## ZrMnZn₃Hg in R3m, uniaxially strained by +2.4% along [0001], zero transverse strain
AM05 results
net magnetization: 0.2 Bohr magnetons per atom